Calculated properties

We ran GLLB-SC on h-BN (space group P63/mmc) and found that its electron effective mass is 0.67 electron masses.
We ran DFT-PBE on GaNbC2 (space group P63mc) (remark: doubtful: the gap is so narrow that the bands may be inverted) and found that its electron effective mass is 0.33 electron masses.
We ran PW91 on MgCd3S2Se2 (space group Cm) and found that its electron effective mass is 0.13 electron masses.
We ran LAK on La3YO6 (space group P3m1) and found that its electron effective mass is 1.22 electron masses.
We ran GLLB-SC on the lead zirconium titanium oxide Pb3ZrTi2O9 (space group Pmm2) ((001) in-plane biaxial strain of -1%) (remark: doubtful) and found that its electron effective mass is 1.57 electron masses.
We ran GLLB-SC on the gallium aluminum phosphide Ga5AlP6 (space group C222) ((001) in-plane biaxial strain of -1.2%) and found that its electron effective mass is 0.35 electron masses.
When perovskite NaMgF3 (space group Pnma) (+4.5% [100] uniaxial strain, lateral dimensions fixed) is calculated with DFT-PBEsol, the electron effective mass is 0.53 electron masses.
We ran SCAN on the barium lead tin oxide BaPb2Sn3O9 (space group P4/mmm) and found that its electron effective mass is 0.25 electron masses.
We ran DFT-r2SCAN on the barium hafnium zirconium oxide Ba3HfZr2O9 (space group Cmm2) (keeping the Ba3HfTi2O9 lattice) and found that its electron effective mass is 0.47 electron masses.
We ran PBEsol+D3(BJ) on ordered GaTe0.5Se0.5 (space group P-6m2) (remark: doubtful: the gap is so narrow that the bands may be inverted) and found that its electron effective mass is 0.06 electron masses.
When ScGeSe2I (space group I-4m2) is calculated with DFT-PBEsol, the electron effective mass is 0.21 electron masses.
We ran rev-vdW-DF2 on WMoSe2Te2 (space group P-6m2) (+2.4% (0001) biaxial strain, out-of-plane dimension fixed) (remark: doubtful: the gap is so narrow that the bands may be inverted) and found that its electron effective mass is 0.65 electron masses.
When the chromium iodide CrI2 (space group P21) is calculated with SCAN, the electron effective mass is 1.27 electron masses.
When CO2 (space group P6222) (pressure: 9 GPa) is calculated with DFT (LDA) (remark: doubtful), the electron effective mass is 0.78 electron masses.
When Ag3AsSe3 (space group R3c) ((0001) in-plane biaxial strain of -1%) is calculated with DFT-PBE, the electron effective mass is 0.37 electron masses.
We ran rev-vdW-DF2 on ZnSn2GeO4 (space group Cm) (pressure: 2 GPa) and found that its electron effective mass is 1.12 electron masses.
When the barium zirconium titanium oxide Ba3ZrTi2O9 (space group Pmm2) is calculated with vdW-DF2, the electron effective mass is 0.76 electron masses.
We ran DFT-PBEsol on the cesium yttrium bromide Cs3YBr6 (space group Fm-3m) and found that its electron effective mass is 0.39 electron masses.
We ran PBE+D3(BJ) on the zinc tin oxide ZnSnO2 (space group P4mm) (remark: doubtful) and found that its electron effective mass is 0.32 electron masses.
We ran GLLB-SC on ordered Sn0.25Ge0.75O2 (space group Immm) and found that its electron effective mass is 0.26 electron masses.
When SnCdO2 (space group P4mm) is calculated with r2SCAN+rVV10, the electron effective mass is 0.37 electron masses.
When HfGeSi2O8 (space group P3m1) is calculated with GLLB-SC, the electron effective mass is 0.73 electron masses.
We ran mBJ on the strontium bismuth niobium oxide Sr2BiNbO6 (space group I4/m) (pressure: 7.5 GPa) and found that its electron effective mass is 0.67 electron masses.
When the magnesium iridium oxide MgIr2O4 (space group Fd-3m) is calculated with mBJ, the electron effective mass is 0.75 electron masses.